Crystal; Symmetry; Case; Theory; Remark; Substitution energy [eV]
NbAg₃Se₂Te₂; Cmm2, no. 35; substitutional Zn on the Ag site (site 2 of 2), 1/12 substitution; HSE06; doubtful: it includes the strain energy of another functional's geometry; 0.15
AgCuSb; P4/nmm; Si substituting for Sb, 1 in 8; r2SCAN+SOC; doubtful: it includes the strain energy of another functional's geometry; 0.58
TiW₃Ta₂C₆; P4mm, no. 99; substitutional N on the C site (next to 4 Ta and 2 W), 1/24 substitution; r2SCAN+SOC; -; -0.87
YBaSe₂F; P4/mmm, no. 123; substitutional In on the Y site, 1/8 substitution; r2SCAN+D3(BJ)+SOC; doubtful: it includes the strain energy of another functional's geometry; 4.73
Cr3C2; Cmcm; Si substituting for C (6-fold site), 1 in 12; optB88-vdW; doubtful: it includes the strain energy of another functional's geometry; 3.73
NiBa₃O₄; R3̄c, no. 167; substitutional F on the O site (next to 6 Ba), 1/16 substitution; PBEsol; -; -1.70
Al₄CuNi₂Pt; P4mm, no. 99; substitutional Ge on the Al site (next to 6 Al and 8 Ni), 1/16 substitution; HSE06; doubtful: it includes the strain energy of another functional's geometry; 1.02
Sn₃Pd₁₂Ti; P4/mmm, no. 123; substitutional Ga on the Sn site (site 2 of 2), 1/6 substitution; PET-MAD-S 1.6 (machine-learned potential); -; -0.02
CaAu2Al; Pnma; Zn substituting for Al, 1 in 8; PET-OMat-S (machine-learned potential); -; 0.43
Ge₆Si₅C; Pm, no. 6; substitutional P on the Ge site (site 2 of 6), 1/12 substitution; r2SCAN; -; -0.11
Al₂ZrSc₉; P4/mmm, no. 123; substitutional Ga on the Al site, 1/4 substitution; r2SCAN; -; -0.28
güggenite (Cu₂MgO₃); -; substitutional Ta on the Mg site, 1/8 substitution; r2SCAN; -; -0.86